YNbSn (#129)
functional: DFT (PBEsol)
remark: without LO-TO splitting
highest optical phonon frequency at Γ: 208 cm^-1

Nb2FeNiSn2 (I-42d)
functional: DFT (PBEsol)
remark: without LO-TO splitting
highest optical phonon frequency at Γ: 290 cm^-1

SrCu₂ (#141)
functional: HSE06 hybrid DFT
remark: without LO-TO splitting
highest optical phonon frequency at Γ: 174 cm^-1

La₂Mn₂O₃Te₂ (#139), ε_biax = -2.4% in the (100) plane
functional: Hartree-Fock
remark: without LO-TO splitting
highest optical phonon frequency at Γ: 482 cm^-1

ordered Y₂In₁.₅Ga₀.₅Se (#6), under uniaxial strain of +1.6% in the [010] direction
functional: PET-OMat-S (machine-learned potential)
remark: without LO-TO splitting
highest optical phonon frequency at Γ: 215 cm^-1

TaNb₂Mo₃ (#65)
functional: MACE-MPA-0 (machine-learned potential)
remark: without LO-TO splitting
highest optical phonon frequency at Γ: 235 cm^-1

TiAg3 (P63/mmc), -1% biaxial strain in the (0001) plane
functional: r2SCAN meta-GGA
remark: doubtful; without LO-TO splitting
highest optical phonon frequency at Γ: 204 cm^-1

ordered Cd₀.₅Hg₀.₂₅Mg₀.₂₅Te (#25)
functional: DFT (PBEsol)
remark: without LO-TO splitting
highest optical phonon frequency at Γ: 251 cm^-1